A C atom (bonded to 2 H, N and C; C-N 1.46 Å, C-C 1.52 Å; one of 7 alike) of intact adsorbed Hf(NEt2)4 on amorphous SiO2 bearing 4.1 fluorine atoms per square nanometer (coverage 0.69 × 10¹⁴ cm⁻²) was studied in r2SCAN+rVV10 (remark: one small patch, and a learned potential made the glass; the surface is metastable, as it has a lower form), where its shortest bond length C-H equals 1.09 Å, its longest bond length C-H equals 1.10 Å and its height above the adsorbate-free surface's top heavy atom equals 2.5 Å.

A C atom (bonded to H and 2 C; C-C 1.34 to 1.48 Å; one of 2 alike) of intact adsorbed aniline on clean silicon (111) surface with its 2×2 adatom–rest-atom reconstruction (coverage 0.65 × 10¹⁴ cm⁻²) was studied in r2SCAN on r2SCAN+rVV10 geometries (remark: the real surface's full reconstruction is left out), where its Bader charge of C (ground state) equals -0.02 e and its range of the initial-state C 1s shifts over the like atoms (highest less lowest) equals 0.06 eV.

Within harmonic transition-state theory on rev-vdW-DF2, the reaction Ru(Me-amd)2(CO)2* → Ru(CH3NC(CH3)NCH2)(Me-amd)(CO)2* + H* on Al-terminated RuAl(100) precovered with 14.9 Al per nm² (1.61 nm² cell, Me-amd: N,N'-dimethylacetamidinate) (remark: this method missed its lab check on clean surfaces' barriers; the surface itself rearranges; the layer is metastable; may be too fast, as any rise to the separated fragments isn't counted) is found to have a log10 of the forward rate constant in s⁻¹ (200 °C) of -1.3, a log10 of the forward rate constant in s⁻¹ (300 °C) of 1.2, a log10 of the forward rate constant in s⁻¹ (400 °C) of 3.0 and a log10 of the reaction probability per collision from the gas (300 °C) of -2.5.

Within optB88-vdW//rev-vdW-DF2, OCHCHCO adsorbed on Rh(100) (remark: the same calculation in rev-vdW-DF2 missed its lab check on binding energies) is found to have a harmonic free energy of adsorption at 10 Pa (200 °C) of -1.35 eV, a harmonic free energy of adsorption at 10 Pa (300 °C) of -1.04 eV and a harmonic free energy of adsorption at 10 Pa (400 °C) of -0.73 eV.